DFT results

| Formula | Symmetry | Method | Result | measured |
|---|---|---|---|---|
| rorisite (CaFCl) | P4/nmm | PBEsol | lattice constant a 3.851 Å; lattice constant c 6.752 Å; density 3.135 g/cm³; mean distance to the nearest neighbour 2.536 Å; shortest distance from Ca to its first shell of neighbours 2.337 Å; longest distance from Ca to its first shell of neighbours 2.337 Å | a = 3.9 Å (PbFCl type) |
| rock-salt nickel hydride | - | PBEsol | lattice constant a 3.669 Å; density 8.030 g/cm³; mean distance to the nearest neighbour 1.834 Å; mean distance from Ni to its 6 nearest neighbours 1.834 Å | a = 3.74 Å (NaCl type) |